DFT results

r2SCAN predicts that SnAl2Y2 (P4/mbm) has a field gradient Vzz (Y) of -7.99 ×10²¹ V/m², a field gradient's asymmetry (Y) of 0.61, a field gradient Vzz (Al) of 2.40 ×10²¹ V/m², a field gradient's asymmetry (Al) of 0.88, a quadrupole coupling size (Al) of 8.51 MHz and a highest NQR line (Al) of 2.29 MHz.
r2SCAN gives Zn2AgNi (R-3m) a plasma frequency of 6.83 eV, a rms Fermi velocity of 7.81 ×10⁵ m/s, a resistivity times mean free path of 8.84 ×10⁻¹⁶ Ω m², a lowest plasma frequency of 6.39 eV, a highest plasma frequency of 7.62 eV and a resistivity times mean free path along best axis of 8.68 ×10⁻¹⁶ Ω m².
r2SCAN gives MnP-type SnPd a shear modulus of 39.9 GPa, a Poisson ratio of 0.34, a density of 9.60 g/cm³, a hydrostatic bulk modulus of 106 GPa, a universal anisotropy index of 2.3 and a bulk over shear modulus of 2.71.
r2SCAN gives Al8PdRh2 (P-1) a reflectance (450 nm) of 48 %, a reflectance (550 nm) of 49 %, a reflectance (633 nm) of 52 % and a reflectance (650 nm) of 53 %.
r2SCAN predicts that InY4 (C2/m) has a magnetisation of 0.084 T and a spin polarisation at Fermi level of 47 %.
r²SCAN+U predicts that MoGaMnO6 (P42nm) has an effective density of valence states at 300 K of 1.4e+20 per cm³, a distance to the next valence band of its spin of 0.49 eV and a distance to the valence top of the other spin of 0.73 eV.
r²SCAN+rVV10 gives K2In2As3 (P21/c) a mean Bader charge (K) of 0.78 e, a mean Bader charge (In) of 0.71 e and a mean Bader charge (As) of -0.99 e.
r2SCAN predicts that Sc2SiP (Cmcm) has a mean interband ε2 from 800 to 2500 nm of 15.
r²SCAN+rVV10 predicts that AmZnCsTe3 (Cmcm) has a band centre from the Fermi level (filled shells, Am 5f) of -0.72 eV, an electrons per atom (filled shells, Te 5s) of 1.7, a band centre from the Fermi level (filled shells, Te 5s) of -10.69 eV, an electrons per atom (filled shells, Te 5p) of 4.7 and a band centre from the Fermi level (filled shells, Te 5p) of -2.00 eV.
r²SCAN+U+rVV10 gives Cr3In2F8 (P-1) an elastic constant (C45) of 1.1 GPa, an elastic constant (C46) of -0.3 GPa and an elastic constant (C56) of 1.4 GPa.
r2SCAN gives In2MgO4 (Imma) a shear modulus of 58.6 GPa, a Young's modulus of 156 GPa, a Poisson ratio of 0.33, a density of 6.02 g/cm³, a hydrostatic bulk modulus of 156 GPa and a universal anisotropy index of 0.92.
r2SCAN gives AgBi(SO4)2 (R-3) a mean Bader basin volume (Ag) of 18.9 Å³, a mean Bader basin volume (Bi) of 17.5 Å³, a mean Bader basin volume (S) of 3.5 Å³ and a mean Bader basin volume (O) of 14.0 Å³.
r2SCAN gives tulameenite (CuPt2Fe) a mean Bader charge (Fe) of 0.94 e, a mean Bader charge (Pt) of -0.63 e and a mean Bader charge (Cu) of 0.32 e.
r2SCAN predicts that CuMnBaAs2 (I-4m2) has a states at the Fermi level per eV per atom of its element (Ba 5d) of 0.16, a states at the Fermi level per eV per atom of its element (Mn 3d) of 0.16, a states at the Fermi level per eV per atom of its element (Cu 3d) of 0.12, a states at the Fermi level per eV per atom of its element (As 4s) of 0.010 and a states at the Fermi level per eV per atom of its element (As 4p) of 0.36.
r2SCAN gives InMgF6 (Fm-3m) an elastic constant (C11) of 163 GPa, an elastic constant (C12) of 27.4 GPa and an elastic constant (C44) of 7.5 GPa.
r²SCAN+rVV10 predicts that GdAs (Fm-3m) has a colour CIELAB (L*) of 67, a colour CIELAB (a*) of 0.00, a colour CIELAB (b*) of 2 and a colour CIELAB (C*) of 2.
r²SCAN+rVV10 gives Rb3H2I (P-3m1) a distance to the next valence band of 0.13 eV.
r2SCAN predicts that Sc2CrAuC (P4/mmm) has a permittivity at 633 nm (ε1) of 1.5 and a permittivity at 633 nm (ε2) of 14.
r2SCAN predicts that CuAcO3 (Pm-3m) has an energy of formation of -2.28 eV/atom.
r2SCAN predicts that ZnNi12B5 (Immm) has a field gradient Vzz (Zn) of -2.69 ×10²¹ V/m², a field gradient's asymmetry (Zn) of 0.56, a quadrupole coupling size (Zn) of 7.95 MHz and a highest NQR line (Zn) of 2.26 MHz.
r²SCAN+U+rVV10 shifted to the HSE06 gap predicts that InFeO2Cl2 (Pmm2) has a refractive index at 589 nm (along a) of 2.11, a refractive index at 589 nm (along b) of 2.04 and a refractive index at 589 nm (along c) of 2.02.
r2SCAN gives Ho4CoCd (F-43m) (remark: metallic, and in good metals electrons carry most of the heat) a bulk over shear modulus of 2.32, a longitudinal sound speed of 3.23 km/s, a transverse sound speed of 1.69 km/s, a mean sound speed of 1.89 km/s, a Debye temperature of 194 K and a minimum lattice thermal conductivity of 0.44 W/(m K).
r2SCAN predicts that AlMnFe2 (P4mm) has an absorption of a small sphere in water (400 to 700 nm) of 16 μm²/μm³ and an absorption of a small sphere in water (700 to 1350 nm) of 5.6 μm²/μm³.
r2SCAN gives CoCaGe2 (Cmcm) an elastic constant (C11) of 134 GPa, an elastic constant (C12) of 57.6 GPa, an elastic constant (C13) of 50.2 GPa, an elastic constant (C22) of 161 GPa, an elastic constant (C23) of 85.2 GPa and an elastic constant (C33) of 136 GPa.